r2SCAN run on Nb5Ag3 (Cmm2) finished: calculated band gap = 0.0 eV